DFT results

| crystal | symmetry | system | functional | remark | total energy with respect to the ferromagnetically initialized calculation [meV per Cr atom] |
|---|---|---|---|---|---|
| NiAs-type CrTe | P63/mmc | without spin polarization | DFT-r2SCAN | doubtful: it includes the strain energy of another functional's geometry | 1347 |